* the reaction CH2C(O)CHC(CH)O* → CH2C(O)CHC(C)O* + H* on Ru(0001): rev-vdW-DF2 C-H distance in the transition state (breaking bond) 1.62 Å, magnitude of the transition state's imaginary frequency (rigid slab) 849 cm-1, net Bader charge on the adsorbate in the transition state -1.40 e, zero-point correction to the forward barrier -0.12 eV